Calculated properties

With DFT (r2SCAN), we obtain for the hydrogen–phosphorus complex (H_{i}–P_{Si}) in β-trisilicon tetranitride (P63/m) (charge 0, atom: N with 1 P at 1.73 Å and 2 Si at 1.75 Å, 1.7 Å from the defect) a ground-state partial charge on nitrogen from Bader analysis of -2.23 e and a Bader charge difference Δq of N (defective minus pristine crystal) of 0.08 e. Calculations on B on Al's site next to interstitial H in wurtzite AlN (P63mc) (charge +1) with DFT (r2SCAN) yield an avg. Bader charge (3 N sites, 1.8 Å from defect center) of -2.33 e, a Bader charge on a single N atom at 1.9 Å from the defect centre of -1.99 e, a Bader charge on a single Al atom at 2.9 Å from the defect centre of 2.40 e, an avg. Bader charge (5 Al sites, 3.0 Å from defect center) of 2.40 e, a Bader charge on a single N atom at 3.0 Å from the defect centre of -2.39 e and a Bader charge on a single Al atom at 3.1 Å from the defect centre of 2.40 e. With DFT (r2SCAN), we obtain for a silicon atom occupying a gallium lattice site (Si_{Ga}) in wurtzite gallium mononitride (charge +1, atom: N with 1 Si at 1.78 Å and 3 Ga at 2.01 to 2.02 Å, 1.8 Å from the defect) a ground-state partial charge on nitrogen from Bader analysis of -1.86 e and a Bader charge difference Δq of N (defective minus pristine crystal) of -0.25 e. With r²SCAN on r²SCAN+rVV10 geometries, we obtain for an N atom (in C12H31N4W; bonded to H, 2 C and W; donating an H bond to O) of reacted W(NtBu)2(NMe2)2 (turned into C12H31N4W (with H from the slab, on O)) on silanol-terminated α-quartz SiO2(0001) slab (geminal SiOH: 9.7 nm⁻²) (surface concentration Γ = 0.70 nm⁻²) (remark: other products may be lower) a Bader effective charge of nitrogen in the ground state of -1.22 e, a q_Bader(N) with the core hole (hole charge included) of -1.24 e and an extra electrons in the adsorbate's Bader volumes with the core hole relative to the ground state (overestimate of charge transfer) of 0.08. With r²SCAN on r²SCAN+rVV10 geometries, we obtain for an N atom (bonded to 2 C and Hf, and to Ti of the surface; one of 2 alike) of intact adsorbed Hf(NMe2)4 on clean (001) face of TiSi2 in the C54 structure (surface concentration Γ = 0.64 nm⁻²) (remark: the thin slab distorts; the surface is metastable, as it has a lower form) a Bader effective charge of nitrogen in the ground state of -1.31 e, a q_Bader(N) with the core hole (hole charge included) of -1.22 e and an extra electrons in the adsorbate's Bader volumes with the core hole relative to the ground state (overestimate of charge transfer) of 0.53. With r²SCAN on r²SCAN+rVV10 geometries, we obtain for an N atom (bonded to 2 C and Sn, and to Al of the surface; N-C 1.47 Å, N-Sn 2.24 Å, N-surface Al 2.08 Å) of intact adsorbed Sn(NMe2)4 on bare NiAl(110) (coverage 1.08 per nm²) (remark: partly dissociated, with a bond stretched by over 18%) a Bader effective charge of nitrogen in the ground state of -1.38 e, a q_Bader(N) with the core hole (hole charge included) of -1.27 e and an extra electrons in the adsorbate's Bader volumes with the core hole relative to the ground state (overestimate of charge transfer) of 0.58. With r²SCAN on r²SCAN+rVV10 geometries, we obtain for an N atom (in H3NSi3; bonded to 3 Si, and to Ru of the surface) of reacted trisilylamine (split into H6NSi3 (on Ru) and 3 × H (on Ru)) on clean Ru(0001) (surface concentration Γ = 0.99 nm⁻²) (remark: other products may be lower) a Bader effective charge of nitrogen in the ground state of -2.13 e, a q_Bader(N) with the core hole (hole charge included) of -1.70 e and an extra electrons in the adsorbate's Bader volumes with the core hole relative to the ground state (overestimate of charge transfer) of 1.01. With r²SCAN on r²SCAN+rVV10 geometries, we obtain for an N atom (bonded to 2 C and Sn, and to Zn of the surface) of intact adsorbed Sn(NMe2)4 on bare amorphous InGaZnO4 substrate (surface concentration Γ = 0.86 nm⁻²) (remark: one small patch, and a learned potential made the glass) a Bader effective charge of nitrogen in the ground state of -1.21 e, a q_Bader(N) with the core hole (hole charge included) of -1.18 e and an extra electrons in the adsorbate's Bader volumes with the core hole relative to the ground state (overestimate of charge transfer) of 0.27. Calculations on an N atom (in C7H12NOZr; bonded to 2 C and Zr, and to Zr of the surface) of the adsorbed product of the step O-Zr(C5H5)(NMe2)2* + H2O → O-Zr(C5H5)(NMe2)(OH)* + HNMe2 (earlier: ZrCp(NMe2)3 binds at O-H and loses NMe2 as HNMe2) on hydroxyl-covered monoclinic ZrO2(-111) with a bridging OH density of 4.5 × 10¹⁴ cm⁻² (surface concentration Γ = 0.75 nm⁻²) with r²SCAN on r²SCAN+rVV10 geometries (remark: the product may have lower forms) yield a Bader effective charge of nitrogen in the ground state of -1.31 e, a q_Bader(N) with the core hole (hole charge included) of -1.22 e and an extra electrons in the adsorbate's Bader volumes with the core hole relative to the ground state (overestimate of charge transfer) of 0.22. Calculations on a silicon atom occupying a boron lattice site (Si_{B}) in h-boron nitride (P63/mmc) (at the measured lattice, charge +1, atom: N with 2 B at 1.44 Å and 1 Si at 1.66 Å, 1.7 Å from the defect) with DFT (r2SCAN) yield a ground-state partial charge on nitrogen from Bader analysis of -2.25 e and a Bader charge difference Δq of N (defective minus pristine crystal) of -0.03 e.